| compound | symmetry | system | method | remark | result |
|---|---|---|---|---|---|
| rhodium (Rh) | Fm-3m, no. 225 | decohesion at a (111) layer of rhenium atoms substituting for rhodium, 4.0 Re per nm² or 1 per 4 primitive cells of the plane, neutral cell, cut between atomic planes 2.19 Å apart | DFT-r2SCAN | this method missed its lab check; r2SCAN probably overstates the clean faces' magnetism | change in relaxed work of separation per Re atom (bulk-to-surface segregation energy, negative if embrittling) 0.52 eV; change in relaxed work of separation ΔW_sep/W_sep,0 relative to the pure crystal 7.3 % |
| bare θ-TaN(0001), ending in Ta | - | ordered monolayer of the amine C4H11N (R-NH2 → RNH2*, R = butyl), 4.48 molecules per nm², 1 per cell | rev-vdW-DF2 | this kind of calculation missed its lab check | monolayer height, measured from the uncoated surface's highest atom to the molecules' highest atom with H omitted 7.1 Å |
| monoclinic zirconia | P2_1/c, no. 14 | N atom occupying an O lattice site complexed with an Al atom occupying a Zr lattice site (NO–AlZr), charge +3, spin 1/2, on the O site with 3 Zr at a mean 2.09 Å, about C1 symmetry, nucleus: O with 1 N at 1.35 Å and 2 Zr at 2.19 to 2.31 Å, 1.35 Å from the atom with the most spin | PBEsol on HSE06 geometries | - | ¹⁷O A_iso -5.95 MHz; ¹⁷O anisotropic hfi parameter (A∥ − a)/2 -20.6 MHz; ¹⁷O quadrupole coupling constant -11.8 MHz; Voronoi spin population of the atom 0.121 electrons |
| indium antimonide (InSb) | F-43m, no. 216 | (111) facet, 18.9 Å slab, with a stepped cut in a cell of 9.27 × 9.27 Å at 60°, on one of the slab's two faces, for the Sb atom 1.49 Å below the outermost atom | DFT-r2SCAN | may depend on the slab's thickness | Bader charge -0.55 e; closest Sb-In contact 2.883 Å |